First-principles data

ZnInGaSnN4 (I-4, tetragonal), neutral vacant Ga site; r²SCAN (remark: unsure); change in total cell magnetization due to one vacancy: 0.00 μ_B
Sr3Zn2As2S2 (R-3m, rhombohedral), neutral vacant S site; r²SCAN+rVV10; change in total cell magnetization due to one vacancy: 0.00 μ_B
Ti6Al2C5 (R-3m, rhombohedral), neutral vacant Al site; r²SCAN; change in total cell magnetization due to one vacancy: 1.3 μ_B
Ni7Pt4 (P-1, triclinic), neutral vacant Ni site; r²SCAN; change in total cell magnetization due to one vacancy: -0.67 μ_B
RuBe2H6 (R-3, rhombohedral), neutral vacant Ru site; r²SCANh; change in total cell magnetization due to one vacancy: 0.00 μ_B
Cs2Cd3S4 (Pnma, orthorhombic), neutral vacant Cd site; r²SCAN+rVV10; change in total cell magnetization due to one vacancy: 0.00 μ_B
TiV2C2 (R-3m, rhombohedral), neutral vacant C site; LDA; change in total cell magnetization due to one vacancy: 0.00 μ_B
Zr4BN2 (Cmcm, orthorhombic), neutral vacant N site; r²SCAN; change in total cell magnetization due to one vacancy: 0.00 μ_B
Zr2TaN3 (I4/mmm, tetragonal), neutral vacant N site; r²SCAN; change in total cell magnetization due to one vacancy: 0.00 μ_B
MgPd2Cu (P4/mmm, tetragonal), neutral vacant Mg site; r²SCAN; change in total cell magnetization due to one vacancy: 0.00 μ_B
NaSbTe2 (R-3m, rhombohedral), neutral vacant Sb site; r²SCAN+rVV10; change in total cell magnetization due to one vacancy: 0.00 μ_B
NaWN2 (P63/mmc, hexagonal), neutral vacant N site; r²SCAN; change in total cell magnetization due to one vacancy: 4.64 μ_B
Mo2GaB2 (Cmmm, orthorhombic), neutral vacant Ga site; r²SCAN; change in total cell magnetization due to one vacancy: 0.00 μ_B
CuVS3 (Pnma, orthorhombic), neutral vacant Cu site; r²SCAN; change in total cell magnetization due to one vacancy: 0.00 μ_B
Ba2ZrO3 (Immm, orthorhombic), neutral vacant O site; r²SCAN; change in total cell magnetization due to one vacancy: 0.00 μ_B
CaBiN (Pbcm, orthorhombic), neutral vacant N site; r²SCAN+rVV10; change in total cell magnetization due to one vacancy: 0.00 μ_B
MnHf2N4 (Pnnm), neutral N vacancy; r²SCAN; change in total cell magnetization due to one vacancy: 2.92 μ_B
TlBi4In6GaS18 (Pm, monoclinic), neutral vacant S site; HSE06+D3; change in total cell magnetization due to one vacancy: 0.00 μ_B
Ti20Mo4N23 (P4/mmm, tetragonal), neutral vacant N site; r²SCAN; change in total cell magnetization due to one vacancy: 0.00 μ_B
Mo2NiRu (I4/mmm, tetragonal), neutral vacant Ni site; r²SCAN; change in total cell magnetization due to one vacancy: 0.00 μ_B
Li5GeS2 (P-3m1), neutral S vacancy; r²SCAN+rVV10; change in total cell magnetization due to one vacancy: 0.00 μ_B
Mg3CoO4 (Pm-3m, cubic), neutral vacant O site; r²SCAN+U+rVV10; change in total cell magnetization due to one vacancy: 0.00 μ_B
ordered Hf1.5Zr0.5N (C2/m, monoclinic), neutral vacant N site; r²SCAN; change in total cell magnetization due to one vacancy: 0.00 μ_B
Sc3InO6 (Ia-3, cubic), neutral vacant O site; HSE; change in total cell magnetization due to one vacancy: 0.00 μ_B
BaPdS (Cmcm, orthorhombic), neutral vacant S site; r²SCAN; change in total cell magnetization due to one vacancy: 0.00 μ_B
Th5Ag2Bi (I4/mcm, tetragonal), neutral vacant Bi site; r²SCAN; change in total cell magnetization due to one vacancy: 0.00 μ_B
NaSr7Ge8O24 (Pm-3m, cubic), neutral vacant O site; r²SCAN; change in total cell magnetization due to one vacancy: 0.00 μ_B
Mg2AlSiSe4 (P-3m1), neutral Se vacancy; HSE; change in total cell magnetization due to one vacancy: 0.00 μ_B
NaBa3CaSiS4 (I-4, tetragonal), neutral vacant S site; r²SCAN; change in total cell magnetization due to one vacancy: 0.85 μ_B
LiCa3AlAs2S2 (P2/m), neutral S vacancy; r²SCAN+rVV10; change in total cell magnetization due to one vacancy: 0.00 μ_B
ZrCuGa (F-43m, cubic), neutral vacant Cu site; r²SCAN; change in total cell magnetization due to one vacancy: 0.00 μ_B
Rb2Ir3O8 (C2/m, monoclinic), neutral vacant O site; r²SCAN; change in total cell magnetization due to one vacancy: 0.00 μ_B